Simulation summary

formula & system & functional & remark & result \\
\hline
bare copper(100) & reaction MoCl5 → MoCl4* + Cl* at a full inhibitor layer of butanethiol (bound by BuSH → C4H9S* + ½ H2; 5.9 per nm²), 1.01 nm² cell & optB88-vdW//r2SCAN+rVV10 & not checked against measurements; a product has no bond to the surface, and might desorb & E(adsorbed products) − E(separated reactants) -0.68 eV \\
pristine amorphous HfO$_2$ & reaction Ru(EtCp)2 → Ru(EtCp)* + EtCp* (Ru(EtCp)2 = bis(ethylcyclopentadienyl)ruthenium), 1.19 nm² cell, gas at 10 Pa & transition-state theory on rev-vdW-DF2//r2SCAN+rVV10 & this method missed its lab check on sticking probabilities; a lower path may exist; crowded by its periodic images; one patch of a glass that a learned potential made & activation energy for reaction out of the adsorbed state from the Arrhenius equation at 250 °C 2.41 eV; log10 of the rate constant from the adsorbed state in s⁻¹ at 250 °C -10.0; log10 of the forward turnover frequency in s⁻¹ at 250 °C, neglecting the reverse reaction -12.6 \\
(0001)-oriented wurtzite ZnO with a hydroxyl-terminated surface carrying 5.6 bridged OH groups/nm² & reaction O-H* + Ru(EtCp)2 → O-Ru(EtCp)* + EtCpH (Ru(EtCp)2 = bis(ethylcyclopentadienyl)ruthenium) at a full inhibitor layer of aniline (bound by aniline + OH* → C6H6N* + H2O; 4.9 per nm²), 1.44 nm² cell, gas at 10 Pa & transition-state theory on rev-vdW-DF2//r2SCAN+rVV10 & not checked against measurements; from a constrained structure, not a true saddle; the final products' energy is unknown; the polar slab has an unscreened field; with estimated vibrations & log10(net TOF / s⁻¹) at 150 °C, without competing reactions -107.2; log10(net TOF / s⁻¹) at 250 °C, without competing reactions -87.0; log10(net TOF / s⁻¹) at 350 °C, without competing reactions -73.2 \\
bare W(110) & MoCl5 adsorbed on a full inhibitor layer of (3-aminopropyl)triethoxysilane (bound by APTES → SiC7H18NO2* + C2H5O*; 1.3 per nm²), less one molecule per cell,, 1.48 nm² cell & transition-state theory on r2SCAN+rVV10 & not checked against measurements; with estimated vibrations & E$_a$(molecular desorption, 400 °C) in the Arrhenius rate law 7.04 eV; log10 A (s⁻¹), molecular desorption, 400 °C 18.7; 250 °C rate constant for desorption as the intact molecule, as log10(k/s⁻¹) -49.2; 400 °C rate constant for desorption as the intact molecule, as log10(k/s⁻¹) -34.1; 550 °C rate constant for desorption as the intact molecule, as log10(k/s⁻¹) -24.5 \\
a-Ta$_2$O$_5$:OH (4.7 per nm²) with O-Ru(cymene)(chd·H)* from the O-H* + Ru(cymene)(chd) step & reaction Ru(cymene)(chd·H)* + H2 → RuH(cymene)* + chd·H2, 1.27 nm² cell, gas at 10 Pa & transition-state theory on HSE06-D3(BJ)//r2SCAN+rVV10 & not checked against measurements; a higher saddle may lie on the way; a lower path may exist; one patch of a glass that a learned potential made; other bonds change too; the saddle may be that of another motion; the slab has a lower form & log10(net TOF / s⁻¹) at 150 °C, without competing reactions -8.3; log10(net TOF / s⁻¹) at 250 °C, without competing reactions -6.1; log10(net TOF / s⁻¹) at 350 °C, without competing reactions -4.6; log10(net TOF / s⁻¹) at 450 °C, without competing reactions -3.4 \\
amorphous Al$_2$O$_3$ with adsorbed O-Ru(EtCp)* (OH density 7.2 per nm²) from the reaction of Ru(EtCp)(dmpd) with O-H* that releases dimethylpentadiene (Hdmpd) & H2 adsorbed, 1.11 nm² cell, gas at 10 Pa & transition-state theory on r2SCAN+rVV10 & not checked against measurements; a bond of the adsorbed molecule is much longer than in the gas; one patch of a glass that a learned potential made; the slab has a lower form & log10 of the equilibrium site occupancy (fraction of sites) by the intact molecule at 250 °C, neglecting reactions -9.3 \\
a-SiO$_2$ with an OH site density of 4.1 sites/nm² & TiI4 adsorbed on a full inhibitor layer of (dimethylamino)trimethylsilane (bound by SiMe3(NMe2) + H* → SiC3H9* + C2H7N; 2.8 per nm²), less one molecule per cell,, 1.45 nm² cell, gas at 10 Pa & transition-state theory on HSE06-D3(BJ)//r2SCAN+rVV10 & not checked against measurements; one patch of a glass that a learned potential made; the slab has a lower form; with estimated vibrations & log10 of the equilibrium site occupancy (fraction of sites) by the intact molecule at 400 °C, neglecting reactions -8.4 \\
Cu(110) (bare) versus SiOCH, represented by methylated amorphous SiO$_2$ with 2.8 Si–CH$_3$ and 1.4 OH per nm² & initial uptake of bis(ethylcyclopentadienyl)ruthenium with no inhibitor, precursor at 10 Pa & transition-state theory on r2SCAN+rVV10 (no better than guessing on published processes) & this method missed its lab check on sticking probabilities; first steps on ideal surfaces, not a film's selectivity; one patch of a glass that a learned potential made; the limits are for a further step that takes 1 s or no time; the slab may have a lower form; this approach missed its lab check on selectivity; uptake on Cu(110) may be too high; uptake on SiOCH may be too high & lower bound on log10(r$_{uptake}$ on Cu(110) / r$_{uptake}$ on SiOCH) at 150 °C 18.8; upper end of the range of log10(rate on Cu(110) / rate on SiOCH) for uptake at 150 °C 22.8 \\
bare Co(0001) & reaction Ru(tmm)(CO)3 → C7H5O3Ru* + H* (by C-H scission; Ru(tmm)(CO)3 = tricarbonyl(trimethylenemethane)ruthenium) at a full inhibitor layer of butanal (bound by butanal → C4H7O* + ½ H2; 6.1 per nm²), 1.47 nm² cell & optB88-vdW//r2SCAN+rVV10 & not checked against measurements; a structure isn't fully relaxed; from a constrained structure, not a true saddle; the inhibitors move aside, over an unknown barrier & transition-state energy relative to the separated reactants 4.35 eV; ΔE‡ (from the adsorbed state) 4.85 eV; ΔE$_{TS}$, inhibited minus uninhibited surface, each at its best site 6.31 eV \\
clean (100)-oriented TiN surface & reaction [C2H6N]* + RuCpEt(CO)2 → [C2H6N]Ru(C5H5)Et(CO)* + CO (RuCpEt(CO)2 = dicarbonyl(cyclopentadienyl)(ethyl)ruthenium) at a full inhibitor layer of bis(dimethylamino)dimethylsilane (bound by SiMe2(NMe2)2 → SiC4H12N* + C2H6N*; 1.1 per nm²), 1.78 nm² cell & rev-vdW-DF2//r2SCAN+rVV10 & not checked against measurements & E(adsorbed products) − E(separated reactants) 0.30 eV; reaction energy between isolated reactants and isolated products 1.14 eV \\
bare iridium(111) & tetrakis(dimethylamido)hafnium adsorbed on a full inhibitor layer of aniline (bound by aniline → aniline*; 1.3 per nm²), 1.59 nm² cell & rev-vdW-DF2//r2SCAN+rVV10 & not checked against measurements & molecular ΔE$_{ads}$ (negative for binding) -1.08 eV \\
amorphous WO$_3$ with 4.1 OH/nm² (model of the native oxide on W) & reaction O-H* + Si(nPr)(OMe)3 → O-Si(nPr)(OMe)2* + MeOH (Si(nPr)(OMe)3 = trimethoxy(propyl)silane), 1.46 nm² cell & optB88-vdW//r2SCAN+rVV10 & r2SCAN+rVV10 missed its lab check on barriers; a higher saddle may lie on the way; an approximate top, which may be no true saddle; one patch of a glass that a learned potential made & ΔE‡ (from the adsorbed state) 0.78 eV; transition-state energy relative to the separated reactants -0.64 eV \\